Calculated properties

dissociation step *Al(C2H5)Cl2 → *AlCl2 + *C2H5 on the (110) facet of RhAl terminated by both Al and Rh by RPBE//rev-vdW-DF2 → activation barrier from the adsorbed reactant 0.39 eV, energy of the transition state relative to the gas-phase reactant -0.36 eV
β-trisilicon tetranitride, point defect Gd_Si, chemical potentials referenced to the elemental phases by HSE06 (remark: the guest's 4f shell is frozen; not checked against measurements) → formation energy with Fermi level in mid gap 2.29 eV, most stable charge with Fermi level in mid gap -1 e, formation energy with Fermi level at valence band top (charge 0) 4.05 eV, formation energy with Fermi level at valence band top (charge -1) 5.18 eV
amorphous In-Ga-Zn oxide (In:Ga:Zn = 10:1:1), Ga atom (bonded to 5 O; 3.50 Å from the defect) at interstitial H (charge +1; as a hydroxyl; nearest metals In at 2.5 Å, In at 2.6 Å, In at 2.7 Å, In at 2.9 Å and In at 3.1 Å) by r²SCAN (remark: not checked against measurements; a learned potential made the glass; includes a lasting rearrangement of the glass; without the cell's charged background, about 0.2 eV higher per unit of positive charge; with the core hole its sign may differ) → initial-state Ga 1s binding-energy shift (relative to its element's mean in the defect-free film) -0.01 eV, initial-state Ga 1s binding-energy shift (relative to the same atom without the defect) -0.03 eV
OH⁻-mediated Si–N bond breaking in the SiF3-NHSiH3 cluster model of silicon nitride in water, explicit solvation by 3 further H2O, 1 mol dm⁻³ etchant, by an associative mechanism by ωB97M-V/C-PCM//B3LYP-D4 (remark: this method missed its lab check) → Gibbs energy of the reactant complex relative to the separated reactants (25 °C) 3.9 kJ/mol, Gibbs energy of the first transition state relative to the separated reactants (Si-O forms and H transfer, 25 °C) 27.2 kJ/mol, Gibbs energy of the first intermediate relative to the separated reactants (adduct, 25 °C) -78.0 kJ/mol, Gibbs energy of the second transition state relative to the separated reactants (H transfer, 25 °C) -16.8 kJ/mol, Gibbs energy of the second intermediate relative to the separated reactants (adduct, 25 °C) -23.7 kJ/mol, Gibbs energy of the third intermediate relative to the separated reactants (adduct, 25 °C) -40.3 kJ/mol
Cl⁻ + Ta channel in DEA to gaseous TaCl by B2GP-PLYP-D3(BJ)//ωB97X-D3(BJ) (remark: not checked against measurements; a ground state's spin is unsure; spin-contaminated; an atom's spin-orbit lowering may be too small) → thermochemical threshold energy at 0 K 0.75 eV
one Ir atom on free-standing monolayer 1T-SnS2 with one S vacancy in the upper face by r2SCAN+rVV10 (remark: this method missed its lab check) → binding energy (at its deepest site, against the free atom, positive if bound) 7.40 eV, energy relative to the free atom (at the transition state for passing through) -4.43 eV, energy relative to bulk Ir (at its deepest site) 0.19 eV, energy relative to bulk Ir (at the transition state for passing through) 3.16 eV, energy relative to an adatom on the pristine sheet (at its deepest site) -1.73 eV, energy relative to an adatom on the pristine sheet (at the transition state for passing through) 1.24 eV
the aqueous cleavage of the Si-N bond of Si(OH)2F-NHSiH3 (a cluster model of silicon nitride) by HF2⁻, 3 further explicit waters, etchant at 1 mol/L, associative path by ωB97M-V/C-PCM//B3LYP-D4 (remark: this method missed its lab check; the change with temperature is unreliable; ωB97M-V's Si-N barriers are far below those from measured etch rates) → log10 of the Eyring rate per bond in s⁻¹ (80 °C, 1 mol/L of etchant) 5.6
Ca7Tl3N2 in #65, DFT-r2SCAN optimised structure, c_0 < a_0 < b_0 by HSE06 → ballistic conductance per area (across the (111) plane) 0.397 ×10¹⁵ S/m²
amorphous InGaZnO_x (In/Ga/Zn molar ratio 3/1/2), Zn atom (bonded to 5 O at 1.96 to 2.32 Å), sample 7, generated by quenching, no defect introduced by LAK on r2SCAN geometries (remark: such values missed their lab check; a learned potential made the glass) → quadrupole coupling C_Q of ⁶⁷Zn -16.9 MHz
second transition state in the aqueous cleavage of the Si-O bond of SiF3-OSi(NH2)3 (a cluster model of silicon oxynitride) by acid hydrolysis with H3O⁺, 3 further explicit waters, etchant at 1 mol/L, associative path; at this point: H transfer by B3LYP-D4/C-PCM → Si-O distance (bond to the leaving group) 1.654 Å, magnitude of the imaginary frequency 459 cm-1
amorphous InGaZnO4, O atom (bonded to 1 Ga and 2 Zn; 2.83 Å from the defect) at an O vacancy holding one H (charge +1; as H on metal; the missing O was bonded to 2 In, 1 Ga and 1 Zn; nearest metals In at 2.0 Å, Zn at 2.1 Å, Ga at 2.2 Å, In at 2.8 Å and Zn at 3.2 Å) by HSE06 on r2SCAN geometries (remark: such values missed their lab check; a learned potential made the glass) → quadrupole coupling C_Q of ¹⁷O 5.90 MHz
alpha-quartz silicon dioxide in #154, C_O–F_i complex, charge +1, C1 symmetry, local vibrational mode: the highest of 2, mainly a stretch of F-C by r²SCAN (remark: its lab check passed, but had no case like this) → harmonic wavenumber 1346 cm-1, harmonic wavenumber (¹³C in place of ¹²C at the defect's C) 1315 cm-1